Computed values

r2SCAN meta-GGA gives La5Sn (space group Cmmm) a μ_0M_s of 0.021 T and a spin polarization of the density of states at the Fermi level of -2 %.